Crystal; Symmetry; Case; Theory; Remark; Result
hydrogenated amorphous silicon carbide (SiC:H) with 42% H (modelled as Si40C44H60); -; one HCl molecule, at one cell's bottleneck, in a ring of 10 Si and 10 C atoms, centred 1.63 Å from the nearest atom of the undisturbed glass, closest contact H to H 1.46 Å; r²SCAN+rVV10; "not checked against measurements; the glass is a bond-switching model; for the intact gas, which may also react with the glass"; "energy barrier for permeation from the gas phase to the highest saddle point on the most favourable path through the glass 2.15 eV; percolation barrier for diffusion through the glass, measured from the deepest site 2.68 eV; ΔZPE (permeation barrier) 0.07 eV"
monoclinic zirconium oxide; P2_1/c, no. 14; Pt substituting for Zr, charge -2, atom: O with 1 Pt at 2.05 Å and 3 Zr at 2.15 to 2.23 Å, 2.1 Å from the defect; HSE06 ΔSCF on r²SCAN geometries; such values missed their lab check; "O 1s core-level shift relative to the same site in the perfect crystal 0.07 eV; O 1s binding energy minus its site-averaged value in the defect-free lattice 0.32 eV"
aqueous cleavage of the Hf-N bond of Hf(NH2)3-NHHf(NH2)3 (a cluster model of a nitrogen-rich nitride of Hf) by H3PO4; -; microsolvated by 3 extra waters, 1 mol/L etchant, metal binds the entering ligand first; ωB97M-V/C-PCM//B3LYP-D4; "this method missed its lab check; another path, with a much lower barrier, may be taken instead; the metal has fewer neighbors than in many solids, so may react far more easily than its film; the metal may hold too few waters; ωB97M-V's barriers on metals are below measured ones; forms with a further bridge, which can be much lower, were left out"; "Gibbs free energy barrier at 25 °C (largest rise from the reactants or any preceding minimum) 70.6 kJ mol⁻¹; log10 k (Eyring, per bond, k in s⁻¹, 25 °C, 1 M etchant) 0.4"
(100) surface of β-ZrF4; -; reaction Zr* + F* + HCl(g) → ZrCl* + HF(g) at a top Zr atom (originally bonded to 6 F), in-plane supercell area: 1.54 nm2; RPBE//r²SCAN+rVV10; not checked against measurements; reaction energy of the ligand uptake step 0.38 eV
amorphous TiO2 with 4.1 OH/nm²; -; "reaction AcOH → OAc* + H* (by O-H scission; AcOH = acetic acid), 1.46 nm² periodic slab model"; HSE06-D3(BJ)//r²SCAN+rVV10; "not checked against measurements; one patch of a glass that a learned potential made"; energy of the adsorbed products relative to the separated reactants -1.15 eV
elemental silicon; -; complex formed by a Sn substitutional and F in an interstitial position, charge 0, spin 1/2, about Cs symmetry, nucleus: Si with 4 Si at 2.33 to 2.36 Å, 5.42 Å from the atom with the most spin, mean of 2 alike; PBEsol on HSE06 geometries; "this charge is never the stable one; probably depends on the cell's size"; local spin population from Voronoi analysis 0.016 electrons
the gas-phase dissociative electron attachment e⁻ + AlCl3(NMe3) → AlCl2(NMe3)⁻ + Cl; -; -; ωB97M-V//ωB97X-D3(BJ); not checked against measurements; 0 K thermochemical threshold energy 4.10 eV
first transition state in the aqueous cleavage of the Si-O bond of SiH2(OH)-OSiH3 (a cluster model of hydrogen silsesquioxane) by water; -; "3 further explicit waters, in pure water, associative path; at this point: Si-O forms and 2 H transfers"; ωB97M-V/SMD//B3LYP-D4; -; "WBI of the Si–O bond to the leaving group 0.53; IAO charge on the central Si atom 1.36 e; net atomic charge of the leaving O from IAO population analysis -1.06 e; Wiberg bond order (WBO) of the forming silicon–oxygen bond 0.50"